Calculated properties

Formula & Space group & Case & Functional & Remark & Distance from the Cd atom to its nearest neighbour, Te (charge -1) [Å] & Displacement of the Cd atom from the lattice site (charge -1) [Å] & Distance from the Cd atom to its nearest neighbour, Te (charge -2) [Å] & Displacement of the Cd atom from the lattice site (charge -2) [Å] & Distance from the Cd atom to its nearest neighbour, Te (charge -3) [Å] & Displacement of the Cd atom from the lattice site (charge -3) [Å] \\
\hline
2H-MoTe2 & P63/mmc & Cd on Mo's site & DD-RSH-CAM & this charge state isn't settled & 2.86 & 0.21 & 2.86 & 0.20 & 2.86 & 0.17 \\